Simulation summary

Task: estimate the r²SCAN result for orthorhombic RaPbSi (Pmn2₁, No. 31).
Answer: K0 25 GPa

Task: estimate the r2SCAN+U result for maricite sodium nickel orthophosphate.
Answer: K0 112 GPa